Calculated properties

Formula	Space group	Case	Method	Remark	Fermi velocity averaged over the Fermi surface [×10⁵ m/s]
BaZnSn	P63/mmc	r2SCAN structure	r2SCAN with spin–orbit coupling	-	4.50
tetragonal calcium gold silicide CaAu2Si2	I4/mmm, tetragonal	r2SCAN structure	LAK	-	10.0
orthorhombic AuTe2Cl	Cmcm, orthorhombic	r2SCAN structure, axes a < c < b	LAK	without dispersion, so weakly bound layers or chains may lie too far apart; its Fermi surface is small, so slight doping could change this greatly	4.73
orthorhombic La2Zn5Pb intermetallic	Cmcm, orthorhombic	r2SCAN structure, axes a < c < b	LAK	-	4.33
B20 RhGe	-	r2SCAN structure	LAK	-	3.57
tetragonal ZrNi2Al5 intermetallic	I4/mmm, tetragonal	r2SCAN structure	LAK	-	5.89
Pd5TlSe	P4/mmm	r2SCAN structure	r²SCAN	-	4.64
orthorhombic tantalum cobalt boride TaCoB2	Pnma, orthorhombic	r2SCAN structure, axes b < a < c	r2SCAN with spin–orbit coupling	-	2.14
tetragonal lanthanum rhodium phosphide LaRh2P2	P4/nmm, tetragonal	r2SCAN structure	LAK	-	4.34
cubic YAg2In intermetallic	Fm-3m, cubic	r2SCAN structure	r2SCAN with spin–orbit coupling	-	7.95
spinel CuRh2S4	Fd-3m	r2SCAN structure	HSE06	-	2.19
orthorhombic sodium palladium silicide NaPd3Si2	Imm2, orthorhombic	r2SCAN structure, axes c < a < b	PBEsol	-	5.42
shandite-type Rh3Tl2S2	-	r2SCAN structure	PBEsol	-	3.13
hexagonal CaHgPb intermetallic	P63/mmc, hexagonal	r2SCAN structure	r²SCAN	-	7.90
monoclinic palladium arsenide Pd5As	C2/m, monoclinic	r2SCAN structure, axes a < b < c	r2SCAN with spin–orbit coupling	-	3.89
NiSb3	Im-3	r2SCAN structure	PBEsol	-	4.95
β-LiPb	Pm-3m	r2SCAN structure	r²SCAN	the lattice has imaginary phonons at 295 K in one or more functionals	15.6
orthorhombic CaPdCd2 intermetallic	Pnma, orthorhombic	r2SCAN structure, axes c < a < b	LAK	-	6.06
hexagonal LiIr intermetallic	P-6m2, hexagonal	r2SCAN structure	r²SCAN	-	8.43
Al	Fm-3m	r2SCAN structure	LAK	-	16.9
hexagonal barium aluminum germanide BaAlGe	P-6m2, hexagonal	r2SCAN structure	LAK	the lattice has imaginary phonons at 295 K in one or more functionals	5.41
Mo2N	I41/amd	r2SCAN structure	PBEsol	the lattice has imaginary phonons at 295 K in one or more functionals	4.31
orthorhombic lanthanum rhodium silicide La2Rh3Si5	Ibam, orthorhombic	r2SCAN structure, axes c < a < b	r2SCAN with spin–orbit coupling	-	3.22
fluorite-type ZrH2	-	r2SCAN structure	LAK	the lattice has imaginary phonons at 295 K in one or more functionals	2.95
TiAl3-type TaPd3	-	r2SCAN structure	r²SCAN	-	6.34
tetragonal palladium indium arsenide Pd5InAs	P4/mmm, tetragonal	r2SCAN structure	PBEsol	-	6.90
orthorhombic lutetium ruthenium germanide LuRuGe	Pnma, orthorhombic	r2SCAN structure, axes b < a < c	LAK	-	3.28
tetragonal calcium nickel nitride CaNiN	P42/mmc, tetragonal	r2SCAN structure	r²SCAN	-	4.68
Ca2Pd2Ge	Fdd2	r2SCAN structure, axes c < a < b	r²SCAN	-	3.88
hexagonal nickel hafnium antimonide Ni2HfSb	P63/mmc, hexagonal	r2SCAN structure	r2SCAN with spin–orbit coupling	-	3.48
CsCl-type LaAg	-	r2SCAN structure	LAK	the lattice has imaginary phonons at 295 K in one or more functionals	6.12
skutterudite SrRu4Sb12	-	r2SCAN structure	HSE06	-	3.55